Computed values

formula  space group  case  theory  result
monoclinic Rb4RuO4  C2/m  -  r²SCAN  lowest ω_opt(Γ) (< 0 if imaginary) 74.20 cm-1
trigonal Al3As2Sb  P3m1  at a pressure of 2 GPa  GGA-PBEsol  lowest ω_opt(Γ) (< 0 if imaginary) 32.97 cm-1; κl,avg (300 K) 18.24 W/(m K); basal-plane (⊥ c) lattice thermal conductivity at room temperature 22.18 W/(m K); isotopically pure lattice thermal conductivity κ_pure at room temperature, averaged over x, y and z 18.33 W/(m K)
tetragonal Cs5AgI4  I4/mmm  -  r2SCAN+D4  lowest ω_opt(Γ) (< 0 if imaginary) 11.27 cm-1; long-wavelength index of refraction (isotropic average) 1.729
orthorhombic Zn2HfO4  Imma  -  HISS  lowest ω_opt(Γ) (< 0 if imaginary) 49.92 cm-1
rhombohedral Ga7P5Sb2  R3m  -  PET-OMat-S (machine-learned potential)  lowest ω_opt(Γ) (< 0 if imaginary) 30.08 cm-1; κl,avg (300 K) 12.70 W/(m K); basal-plane (⊥ c) lattice thermal conductivity at room temperature 14.76 W/(m K); κL,c(300 K) 8.582 W/(m K); isotopically pure lattice thermal conductivity κ_pure at room temperature, averaged over x, y and z 12.97 W/(m K)
orthorhombic Rb5H4Cl  Immm  -  HSE  lowest ω_opt(Γ) (< 0 if imaginary) 28.75 cm-1
PtAl4Sn  P4/mmm  -  PET-OMat-S (machine-learned potential)  lowest ω_opt(Γ) (< 0 if imaginary) 63.74 cm-1
cubic YLaAl4  F-43m  at the lattice parameters of YScAl4  SOGGA  lowest ω_opt(Γ) (< 0 if imaginary) 150.0 cm-1